Simulation summary

dried a-SiO2 with strained, exposed Si atoms and 1.4 free OH groups per nm², C atom (in C5H5Mg; bonded to H, 2 C and Mg; one of 5 alike) of reacted MgCp2 (split into C5H5Mg (on O) and C5H5 (on Si)), surface coverage 0.69 nm⁻² | HSE06 ΔSCF on r2SCAN+rVV10 geometries (remark: its lab check passed, but had no case like this; one small patch, and a learned potential made the glass; the surface is metastable, as it has a lower form; other products may be lower) | C 1s core-electron binding energy (CEBE) from the adsorbate-free substrate's vacuum level on a scale anchored to one measured line 290.32 eV